Compound, Case, Method, ECN(F), Mean bond length at F sites [Å]
antipolar orthorhombic (Pbca) HfO2 with La on 6.25% of the cation sites and F on 3.12% of the anion sites, "stress-free, one quasi-random Hf30La2O62F2 cell", r2SCAN+rVV10, 2.6, 2.212
antipolar orthorhombic ZrO2 (space group Pbca) in which gadolinium substitutes for 3.12% of the cations and fluorine for 1.56% of the anions, "stress-free, one quasi-random Zr31GdO63F cell", r2SCAN+rVV10, 3.0, 2.226
antipolar orthorhombic (Pbca) ZrO2 with Gd on 6.25% of the cation sites and F on 3.12% of the anion sites, "stress-free, one quasi-random Zr30Gd2O62F2 cell", r2SCAN+rVV10, 3.0, 2.225
gadolinium and fluorine co-doped monoclinic HfO2 (P21/c) with cation-site and anion-site dopant fractions of 3.12% and 1.56% respectively, "stress-free, one quasi-random Hf31GdO63F cell", r2SCAN+rVV10, 2.9, 2.186